Computed values

YCu3P2 [P-3m1, #164] by PET-OMAD-S (machine-learned potential) (remark: without LO-TO splitting) => highest-frequency Γ mode without LO–TO splitting 296 cm⁻¹